[LDA on r2SCAN+rVV10 geometries] short-circuited TaN(111)/Hf0.5Zr0.5O2(001)/TaN(111) capacitor with a polar Pca2_1 film and Ta-terminated electrodes, 8 cation planes thick, ordered alloy, rock-salt TaN strained to fit the film, abrupt single-domain model, polarization counted from cubic fluorite, with 1/2 O removed for each outermost cation at its top interface, at the bottom electrode (remark: the same calculation in r2SCAN+rVV10 missed its lab check; an electrode reconstructed; includes any change in the interface's bonding): electron barrier with polarization pointing away from the electrode minus that with it pointing toward the electrode = -0.79 eV